First-principles data

According to DFT (r2SCAN), MnAl2PbO6 in R3, no. 146 (remark: not the ground state) has an elastic constant C44 of 63.73 GPa, a largest spin moment on one atom of 2.656 μB, a Poisson's ratio (Hill average) of 0.295, a longitudinal speed of sound in a polycrystal of 6.656 km/s, a transverse speed of sound in a polycrystal of 3.589 km/s and an elastic Debye temperature of 548.1 K.